Computed values

* In3Y10Te3 in P-62m: AM05 density of states within about 0.4 eV of the Fermi energy 0.834 states/eV per atom
* Pd8Sc2Te in P4/mmm, neutral hydrogen in an interstitial position, cell size N_atoms = 33: SG4 density of states within about 0.4 eV of the Fermi energy 0.286 states/eV per atom